Q: What does rev-vdW-DF2//r2SCAN+rVV10 give for the reaction MoO2(acac)2 → MoO(acac)2* + O* (MoO2(acac)2 = bis(acetylacetonato)dioxomolybdenum) on bare tungsten(110) (1.48 nm² supercell) (remark: r2SCAN+rVV10 missed its lab check on barriers; a higher saddle may lie on the way; other bonds change too; the saddle may be that of another motion)?
A: The transition-state energy (relative to the separated reactants) is -5.50 eV and the largest barrier from a minimum on the path itself is 0.07 eV.

Task: estimate the r2SCAN+rVV10 result for the reaction O-H* + HfCp(NMe2)3 → O-Hf(C5H5)(NMe2)2* + HNMe2 (HfCp(NMe2)3 = (cyclopentadienyl)tris(dimethylamido)hafnium) at a full inhibitor layer of butylamine (bound by BuNH2 + OH* → C4H10N* + H2O; 4.2 per nm²), less one molecule per cell, on a-HfO2 with an OH site density of 6.7 sites/nm² (1.19 nm² supercell) (remark: not checked against measurements; a surface atom is drawn up, over an unknown barrier; one patch of a glass that a learned potential made; the top may be a constrained point on the way into the layer).
Answer: transition-state energy (relative to the separated reactants) 0.64 eV and shift of the transition-state energy by the inhibitor (inhibited less uninhibited surface, each at its best site) 2.37 eV

Q: What does HSE06-D3(BJ)//r2SCAN+rVV10 give for the reaction O-H* + Hf(NMe2)4 → O-Hf(NMe2)3* + HNMe2 (Hf(NMe2)4 = tetrakis(dimethylamido)hafnium) at a full inhibitor layer of aniline (bound by aniline + OH* → C6H6N* + H2O; 4.5 per nm²) on a-Al2O3 with an OH site density of 7.2 sites/nm² (1.11 nm² supercell) (remark: not checked against measurements; from a constrained structure, not a true saddle; one patch of a glass that a learned potential made; the slab has a lower form)?
A: The transition-state energy (relative to the separated reactants) is 9.27 eV and the activation barrier (from the adsorbed state) is 10.03 eV.

Task: estimate the rev-vdW-DF2//r2SCAN+rVV10 result for the reaction [C6H17N2Si]* + Ru(EtCp)2 → EtCp* + [C6H17N2Si]Ru(EtCp)* (Ru(EtCp)2 = bis(ethylcyclopentadienyl)ruthenium) at a full inhibitor layer of bis(dimethylamino)dimethylsilane (bound by SiMe2(NMe2)2 → SiC6H17N2* + ½ H2; 1.9 per nm²) on bare ruthenium(0001) (1.57 nm² supercell) (remark: not checked against measurements; a structure isn't fully relaxed; from a constrained structure, not a true saddle).
Answer: transition-state energy (relative to the separated reactants) 4.12 eV and activation barrier (from the adsorbed state) 4.77 eV

Task: estimate the rev-vdW-DF2//r2SCAN+rVV10 result for the reaction O-H* + Ru(EtCp)(dmpd) → O-Ru(EtCp)* + Hdmpd (Ru(EtCp)(dmpd) = (2,4-dimethylpentadienyl)(ethylcyclopentadienyl)ruthenium) at a full inhibitor layer of bis(dimethylamino)dimethylsilane (bound by SiMe2(NMe2)2 + H* → SiC4H12N* + C2H7N; 0.7 per nm²) on methylated amorphous SiO2 with 2.8 Si-CH3/nm² and 1.4 OH/nm² (model of SiOCH) (1.45 nm² supercell) (remark: not checked against measurements; one patch of a glass that a learned potential made; the slab may have a lower form; the top may be a constrained point on the way into the layer).
Answer: transition-state energy (relative to the separated reactants) 1.23 eV and shift of the transition-state energy by the inhibitor (inhibited less uninhibited surface, each at its best site) 0.75 eV

Q: What does rev-vdW-DF2//r2SCAN+rVV10 give for the reaction MoO2Cl2 → MoO2Cl* + Cl* at a full inhibitor layer of butylphosphonic acid (bound by BuPO3H2 → PC4H10O3* + ½ H2; 5.9 per nm²) on bare molybdenum(110) (1.54 nm² supercell) (remark: not checked against measurements; from a constrained structure, not a true saddle; its electronic state is in doubt; the inhibitors move aside, over an unknown barrier)?
A: The transition-state energy (relative to the separated reactants) is 5.23 eV.

Task: estimate the HSE06-D3(BJ)//r2SCAN+rVV10 result for the reaction [C5H7O2]* + Mo(CO)6 → [C5H7O2]Mo(CO)5* + CO at a full inhibitor layer of acetylacetone (enol) (bound by Hacac + NH2* → C5H7O2* + NH3; 3.4 per nm²), less one molecule per cell, on amorphous Si3N4 with 4.3 NH2 and 4.3 NH per nm² (1.16 nm² cell) (remark: not checked against measurements; an unconfirmed saddle; its edge-sharing tetrahedra may be unusually reactive; one patch of a glass that a learned potential made; the slab has a lower form).
Answer: transition-state energy (relative to the separated reactants) 0.74 eV and activation barrier (from the adsorbed state) 1.36 eV